r²SCAN predicts that LiCuF₅ (C2/c) has a density of states effective mass for electrons of 6.0 m_e, a 300 K effective density of conduction-band states NC of 3.7e+20 per cm³, an E(next same-spin CB) − E(lowest CB) of 0.06 eV, an effective hole mass of 0.72 m_e, a m*_DOS,h of 5.0 m_e and a valence band effective density of states Nv at room temperature of 2.8e+20 per cm³.
r²SCAN predicts that Rb₂KInH₆ (Fm-3m) has a density of states effective mass for electrons of 0.37 m_e, a 300 K effective density of conduction-band states NC of 5.7e+18 per cm³, a ΔE to next CB of 2.77 eV, an effective hole mass of 9.5 m_e, a m*_DOS,h of 22 m_e and a valence band effective density of states Nv at room temperature of 2.6e+21 per cm³.
r2SCAN+rVV10 gives MgZn₂Te₃ (Cc) a density of states effective mass for electrons of 0.15 m_e, a 300 K effective density of conduction-band states NC of 1.5e+18 per cm³, a ΔE to next CB of 0.36 eV, an effective hole mass of 0.62 m_e, a m*_DOS,h of 1.4 m_e and a valence band effective density of states Nv at room temperature of 4.3e+19 per cm³.
r2SCAN+rVV10 predicts that K₃Sm₃NpS₈ (R-3m) has a density of states effective mass for electrons of 7.0 m_e, a 300 K effective density of conduction-band states NC of 4.7e+20 per cm³, an E(next same-spin CB) − E(lowest CB) of 0.04 eV, an effective hole mass of 8.6 m_e, a m*_DOS,h of 6.4 m_e and a valence band effective density of states Nv at room temperature of 4e+20 per cm³.
r²SCAN predicts that ZnInPS (R3m) has a density of states effective mass for electrons of 0.15 m_e, a 300 K effective density of conduction-band states NC of 1.5e+18 per cm³, a ΔE to next CB of 1.19 eV, an effective hole mass of 0.48 m_e, a m*_DOS,h of 1.2 m_e and a valence band effective density of states Nv at room temperature of 3.2e+19 per cm³.
r2SCAN+rVV10 predicts that CaReBr₆ (R-3) has a density of states effective mass for electrons of 4.9 m_e, a 300 K effective density of conduction-band states NC of 2.7e+20 per cm³, an E(next same-spin CB) − E(lowest CB) of 0.01 eV, an effective hole mass of 3.4 m_e, a m*_DOS,h of 4.0 m_e and a valence band effective density of states Nv at room temperature of 2e+20 per cm³.
r2SCAN+rVV10 gives C11H13NO3S (P-1) a density of states effective mass for electrons of 7.6 m_e, a 300 K effective density of conduction-band states NC of 5.3e+20 per cm³, a ΔE to next CB of 0.18 eV, a m*_DOS,h of 17 m_e, a valence band effective density of states Nv at room temperature of 1.7e+21 per cm³ and an energy spacing of the two uppermost valence bands of 0.04 eV.
r2SCAN+U predicts that MgMnF₄ (Cmmm) has a density of states effective mass for electrons of 0.33 m_e, a 300 K effective density of conduction-band states NC of 4.8e+18 per cm³, an opposite-spin CB edge relative to the overall CB minimum of 0.72 eV, an effective hole mass of 4.4 m_e, a m*_DOS,h of 11 m_e and a valence band effective density of states Nv at room temperature of 9.7e+20 per cm³.
r2SCAN+rVV10 predicts that C10H16O4 (P-1) has a density of states effective mass for electrons of 3.1 m_e, a 300 K effective density of conduction-band states NC of 1.4e+20 per cm³, a ΔE to next CB of 0.17 eV, an effective hole mass of 6.7 m_e, a m*_DOS,h of 8.6 m_e and a valence band effective density of states Nv at room temperature of 6.4e+20 per cm³.
r²SCAN predicts that CsNp₂O₇ (P2/m) has a density of states effective mass for electrons of 32 m_e, a 300 K effective density of conduction-band states NC of 4.6e+21 per cm³, an E(next same-spin CB) − E(lowest CB) of 0.81 eV, a m*_DOS,h of 34 m_e, a valence band effective density of states Nv at room temperature of 4.9e+21 per cm³ and a valence-band separation Ev1 − Ev2 within the VBM spin channel of 0.46 eV.
r2SCAN+rVV10 predicts that C₂₁H₁₃CdNO₄ (P-1) has a density of states effective mass for electrons of 6.1 m_e, a 300 K effective density of conduction-band states NC of 3.8e+20 per cm³, a ΔE to next CB of 0.00 eV, an effective hole mass of 7.3 m_e, a m*_DOS,h of 6.6 m_e and a valence band effective density of states Nv at room temperature of 4.3e+20 per cm³.
r2SCAN+rVV10 gives C14H16B2F4N4 (P21/c) a density of states effective mass for electrons of 3.7 m_e, a 300 K effective density of conduction-band states NC of 1.8e+20 per cm³, a ΔE to next CB of 0.00 eV, an effective hole mass of 7.9 m_e, a m*_DOS,h of 9.3 m_e and a valence band effective density of states Nv at room temperature of 7.1e+20 per cm³.
r2SCAN+rVV10 gives Re₂SCl₁₂ (P2₁/m) a density of states effective mass for electrons of 12 m_e, a 300 K effective density of conduction-band states NC of 1e+21 per cm³, an E(next same-spin CB) − E(lowest CB) of 0.03 eV, an effective hole mass of 49 m_e, a m*_DOS,h of 21 m_e and a valence band effective density of states Nv at room temperature of 2.4e+21 per cm³.
r²SCAN predicts that BaSnV₂O₈ (P-3) has a density of states effective mass for electrons of 5.3 m_e, a 300 K effective density of conduction-band states NC of 3.1e+20 per cm³, a ΔE to next CB of 0.34 eV, an effective hole mass of 3.3 m_e, a m*_DOS,h of 12 m_e and a valence band effective density of states Nv at room temperature of 1.1e+21 per cm³.
r²SCAN predicts that RbK₃(SeO₄)₂ (P-3m1) has a density of states effective mass for electrons of 0.53 m_e, a 300 K effective density of conduction-band states NC of 9.8e+18 per cm³, a ΔE to next CB of 1.39 eV, an effective hole mass of 13 m_e, a m*_DOS,h of 15 m_e and a valence band effective density of states Nv at room temperature of 1.5e+21 per cm³.
r²SCAN gives Ba₂BiV₃O₁₁ (P2₁/c) a density of states effective mass for electrons of 7.6 m_e, a 300 K effective density of conduction-band states NC of 5.3e+20 per cm³, a ΔE to next CB of 0.00 eV, an effective hole mass of 9.9 m_e, a m*_DOS,h of 9.1 m_e and a valence band effective density of states Nv at room temperature of 6.8e+20 per cm³.
r2SCAN+rVV10 predicts that Pb₃Pa₂Se₈ (C2/m) has a density of states effective mass for electrons of 7.2 m_e, a 300 K effective density of conduction-band states NC of 4.8e+20 per cm³, a ΔE to next CB of 0.05 eV, an effective hole mass of 0.92 m_e, a m*_DOS,h of 1.5 m_e and a valence band effective density of states Nv at room temperature of 4.5e+19 per cm³.
r2SCAN+U gives CaNiAs₂O₇ (P2₁/c) a density of states effective mass for electrons of 0.58 m_e, a 300 K effective density of conduction-band states NC of 1.1e+19 per cm³, an E(next same-spin CB) − E(lowest CB) of 0.26 eV, an effective hole mass of 26 m_e, a m*_DOS,h of 20 m_e and a valence band effective density of states Nv at room temperature of 2.3e+21 per cm³.
r2SCAN+U+rVV10 predicts that RbCuCrCl₆ (C2) has a density of states effective mass for electrons of 17 m_e, a 300 K effective density of conduction-band states NC of 1.8e+21 per cm³, an E(next same-spin CB) − E(lowest CB) of 1.32 eV, a m*_DOS,h of 18 m_e, a valence band effective density of states Nv at room temperature of 1.9e+21 per cm³ and a valence-band separation Ev1 − Ev2 within the VBM spin channel of 0.35 eV.
r2SCAN+U predicts that MgMn(CO₃)₂ (R-3) has a density of states effective mass for electrons of 2.4 m_e, a 300 K effective density of conduction-band states NC of 9.4e+19 per cm³, an E(next same-spin CB) − E(lowest CB) of 0.22 eV, an effective hole mass of 8.5 m_e, a m*_DOS,h of 14 m_e and a valence band effective density of states Nv at room temperature of 1.2e+21 per cm³.
r²SCAN predicts that Sr₂InNbO₆ (Fm-3m) has a density of states effective mass for electrons of 12 m_e, a 300 K effective density of conduction-band states NC of 1e+21 per cm³, a ΔE to next CB of 0.00 eV, an effective hole mass of 2.0 m_e, a m*_DOS,h of 5.9 m_e and a valence band effective density of states Nv at room temperature of 3.6e+20 per cm³.
r²SCAN gives skutterudite Sn₃Ir₂S₃ a density of states effective mass for electrons of 3.2 m_e, a 300 K effective density of conduction-band states NC of 1.5e+20 per cm³, a ΔE to next CB of 0.00 eV, an effective hole mass of 0.19 m_e, a m*_DOS,h of 0.18 m_e and a valence band effective density of states Nv at room temperature of 1.9e+18 per cm³.
r²SCAN predicts that BaVS3 (Cc) has a density of states effective mass for electrons of 2.5 m_e, a 300 K effective density of conduction-band states NC of 9.8e+19 per cm³, an E(next same-spin CB) − E(lowest CB) of 0.00 eV, an opposite-spin CB edge relative to the overall CB minimum of 0.19 eV, an effective hole mass of 4.7 m_e and a m*_DOS,h of 3.9 m_e.
r²SCAN gives Ga₄O₃(BO₃)₂ (C2/m) a density of states effective mass for electrons of 0.44 m_e, a 300 K effective density of conduction-band states NC of 7.2e+18 per cm³, a ΔE to next CB of 2.14 eV, an effective hole mass of 8.4 m_e, a m*_DOS,h of 8.0 m_e and a valence band effective density of states Nv at room temperature of 5.6e+20 per cm³.